Formula & Functional & Remark & Thermodynamic threshold energy at 0 K [eV] \\
\hline
dissociative electron ionisation of isolated SO$_{2}$I$_{2}$ to SOI$_{2}$⁺ + O + 2e⁻ (cation rearranged) & CCSD(T)//ωB97X-D3(BJ) & not checked against measurements & 13.21 \\